At the HSE06+D3 level, a sheet of Ga3TeSeS in Cm (2 layers) shows an average distance from each atom to its closest neighbor of 2.432 Å, a thickness between the outermost atoms of 13.37 Å and a mean interlayer spacing ⟨d⟩ of 8.417 Å.